First-principles data

Crystal & Symmetry & System & Theory & Remark & Result & measured \\
\hline
tetragonal Cu1 In2 Zr1 & P4/mmm & - & LAK & - & density of states within about 0.2 eV of the Fermi energy 0.341 states/eV per atom; mean carrier speed at the Fermi energy 6.301 10⁵ m/s & - \\
orthorhombic Si3 Sn1 & Cmcm & - & AM05 & - & density of states within about 0.2 eV of the Fermi energy 0.142 states/eV per atom & - \\
orthorhombic Au2 Y3 & Cmmm & at the lattice parameters of Y$_{3}$Cu$_{2}$ & r2SCAN+SOC & - & density of states within about 0.2 eV of the Fermi energy 0.797 states/eV per atom & - \\
fluorite-type CoSi2 & Fm-3m & -3% uniaxial strain along [111] & GGA-PBEsol & - & density of states within about 0.2 eV of the Fermi energy 0.340 states/eV per atom; mean carrier speed at the Fermi energy 7.396 10⁵ m/s; free-carrier plasma energy averaged over all directions 6.499 eV; bare in-plane plasma frequency ω$_{p}$,ab 6.453 eV; c-axis unscreened plasma energy 6.590 eV; direction-averaged ρλ 9.159 10⁻¹⁶ Ω m² & unstrained CoSi2 (Fm-3m): plasma energy = 5.8 eV (optical) \\
hcp Fe & P63/mmc & +0.75% biaxial strain in the (11-20) plane & HSE & - & density of states within about 0.2 eV of the Fermi energy 0.808 states/eV per atom; mean carrier speed at the Fermi energy 5.328 10⁵ m/s; strain energy E$_{s}$ 1.615 meV per atom; ⟨σ$_{∥}$⟩ (tension positive) 4.582 GPa & - \\
tetragonal Fe1 Pd1 Zr4 & P4/mmm & - & r2SCAN+rVV10 & - & density of states within about 0.2 eV of the Fermi energy 0.953 states/eV per atom; spin polarisation near the Fermi level -26.62 %; largest on-site spin moment 1.828 μ_B & - \\
Pt4GeSi & P4/mmm & - & r²SCAN & - & density of states within about 0.2 eV of the Fermi energy 0.254 states/eV per atom; free-carrier plasma energy averaged over all directions 7.159 eV; bare in-plane plasma frequency ω$_{p}$,ab 5.936 eV; c-axis unscreened plasma energy 9.125 eV; direction-averaged ρλ 11.49 10⁻¹⁶ Ω m²; ab-plane ρ × λ 17.78 10⁻¹⁶ Ω m² & - \\
BiCuO4 & Cmmm & -1% biaxial strain in the (001) plane & WC & - & density of states within about 0.2 eV of the Fermi energy 0.400 states/eV per atom & - \\
ScY3Ag2 & P4/mmm & - & rSCAN & - & density of states within about 0.2 eV of the Fermi energy 0.951 states/eV per atom & - \\
monoclinic S4 V1 Zr1 & Cm & - & HSE06+D3(BJ) & - & density of states within about 0.2 eV of the Fermi energy 0.143 states/eV per atom; spin polarisation near the Fermi level 87.77 %; G$_{VRH}$ 29.04 GPa; Hill-averaged Young's modulus 72.85 GPa; largest on-site spin moment 1.045 μ_B; Poisson's ratio (Voigt–Reuss–Hill average) 0.254 & - \\
BaTaP2 & R-3m & - & r2SCAN+SOC & - & density of states within about 0.2 eV of the Fermi energy 0.550 states/eV per atom; mean carrier speed at the Fermi energy 4.305 10⁵ m/s & - \\
Pt2Si & Immm & on the lattice of Cu2Si & GGA-PBEsol & - & density of states within about 0.2 eV of the Fermi energy 0.583 states/eV per atom & - \\
tetragonal Nb1 Ta3 W2 & P4/mmm & - & r²SCAN & - & density of states within about 0.2 eV of the Fermi energy 0.915 states/eV per atom & - \\
tetragonal Mg1 Pt1 Sc1 Zn1 & P4mm & - & r²SCAN & - & density of states within about 0.2 eV of the Fermi energy 0.484 states/eV per atom; free-carrier plasma energy averaged over all directions 5.812 eV; bare in-plane plasma frequency ω$_{p}$,ab 5.799 eV; c-axis unscreened plasma energy 5.838 eV; direction-averaged ρλ 10.47 10⁻¹⁶ Ω m²; ab-plane ρ × λ 11.08 10⁻¹⁶ Ω m² & - \\
tetragonal Bi1 Sb1 Tl2 & I$\bar{4}$2d & - & DFT-LDA & - & density of states within about 0.2 eV of the Fermi energy 0.167 states/eV per atom & - \\
YCu & P63/mmc & on the lattice of YPt & HSE & - & density of states within about 0.2 eV of the Fermi energy 0.899 states/eV per atom; spin polarisation near the Fermi level 28.07 %; largest on-site spin moment 0.157 μ_B & - \\
Au7Cu & Fm-3m & - & GGA-PBEsol & - & density of states within about 0.2 eV of the Fermi energy 0.314 states/eV per atom; G$_{VRH}$ 27.26 GPa; Hill-averaged Young's modulus 77.68 GPa; elastic modulus C$_{11}$ 192.6 GPa; elastic modulus C$_{12}$ 161.8 GPa; elastic modulus C$_{44}$ 39.98 GPa & - \\
tetragonal Ir1 Ru1 Si2 Y1 & I$\bar{4}$m2 & - & SCAN+rVV10 & - & density of states within about 0.2 eV of the Fermi energy 0.302 states/eV per atom & - \\
cubic Al1 O1 Sr3 & Pm$\bar{3}$m & - & PBEsol+D3(BJ) & - & density of states within about 0.2 eV of the Fermi energy 1.030 states/eV per atom & - \\
1T-TaS$_{2}$ & - & - & r²SCAN & - & density of states within about 0.2 eV of the Fermi energy 0.505 states/eV per atom; mean carrier speed at the Fermi energy 5.318 10⁵ m/s & - \\
PdAgZn & I4mm & - & r2SCAN-L & - & density of states within about 0.2 eV of the Fermi energy 0.282 states/eV per atom; mean carrier speed at the Fermi energy 9.072 10⁵ m/s & - \\
Mn2FeSi & F-43m & on the lattice of Mn2FeGe & PBEsol+SOC & doubtful & density of states within about 0.2 eV of the Fermi energy 0.475 states/eV per atom; largest on-site spin moment 2.829 μ_B; magnitude of the largest atomic orbital magnetic moment 0.020 μ_B & - \\
monoclinic Ag1 In4 & C2/m & - & r²SCAN & - & density of states within about 0.2 eV of the Fermi energy 0.389 states/eV per atom; free-carrier plasma energy averaged over all directions 9.067 eV; direction-averaged ρλ 8.615 10⁻¹⁶ Ω m² & - \\
hexagonal Ba1 P1 Pd1 & P6$_{3}$/mmc & - & vdW-DF3-opt2 & - & density of states within about 0.2 eV of the Fermi energy 0.672 states/eV per atom & - \\
CaIr2As2 & I4/mmm & on the lattice of SrIr2As2 & r²SCAN & - & density of states within about 0.2 eV of the Fermi energy 0.395 states/eV per atom & - \\
tetragonal Al3 Cu1 La1 & I4mm & - & r2SCAN+rVV10 & - & density of states within about 0.2 eV of the Fermi energy 0.265 states/eV per atom & - \\
tetragonal Nb1 O6 Pb2 Ti1 & P4/mmm & - & mBEEF & - & density of states within about 0.2 eV of the Fermi energy 0.247 states/eV per atom & - \\
tetragonal Ba2 C1 & P4/nmm & - & PBEsol+D3(BJ) & - & density of states within about 0.2 eV of the Fermi energy 1.266 states/eV per atom & - \\
tetragonal Al1 Rh2 Ti1 & I4/mmm & - & GGA-PBEsol & - & density of states within about 0.2 eV of the Fermi energy 0.350 states/eV per atom; mean carrier speed at the Fermi energy 5.148 10⁵ m/s; G$_{VRH}$ 98.09 GPa; Hill-averaged Young's modulus 255.6 GPa; elastic modulus C$_{11}$ 315.8 GPa; elastic modulus C$_{12}$ 160.1 GPa & - \\
C15 TaV$_{2}$ & - & -0.8% isotropic strain within the (111) plane & HISS & - & density of states within about 0.2 eV of the Fermi energy 1.065 states/eV per atom; strain energy E$_{s}$ 0.340 meV per atom; ⟨σ$_{∥}$⟩ (tension positive) -0.943 GPa & - \\
orthorhombic Nb3 Ni2 Ta1 & Amm2 & - & vdW-DF2 & - & density of states within about 0.2 eV of the Fermi energy 0.830 states/eV per atom & - \\
rhombohedral Al4 P3 Sb1 & R3m & +2.4% [0001] uniaxial strain & SOGGA & - & density of states within about 0.2 eV of the Fermi energy 0.093 states/eV per atom; strain energy E$_{s}$ 4.908 meV per atom; axial stress under uniaxial loading (tensile positive) 2.921 GPa & - \\